Crystal & Space group & Theory & Remark & Compression modulus [GPa] \\
\hline
W2TiMoSi4 & Pm & MACE-MPA-0 (machine-learned potential) & - & 199 \\
VTeCl & C2/m & rVV10 & - & 36 \\
Ba2SrLa3N3O3 & Cm & GGA-PBEsol & doubtful: it relaxed to a cell whose proportions differ from the given one's by over 8% & 96 \\
SrZrO$_2$Se & P4mm & GGA-PBEsol & - & 92 \\
KInCl$_4$ & I4$_1$/a & PET-MAD-S 1.6 (machine-learned potential) & - & 15 \\
Cu$_2$CdSnTeS$_3$ & Cm & GGA-PBEsol & - & 67 \\
Hf$_2$CO & P4/nmm & GAM & - & 191 \\
Ca2AlVO6 & Fm-3m & N12 & - & 194 \\
Al4NP3 & Cm & SOGGA & - & 102 \\
Ti$_4$RuPd & P4/mmm & GGA-PBEsol & - & 167 \\
La$_4$Sn$_3$PbO$_4$ & I4mm & MACE-MPA-0 (machine-learned potential) & - & 61 \\
BaMg$_2$S$_3$ & P$\bar{3}$m1 & GGA-PBEsol & - & 63 \\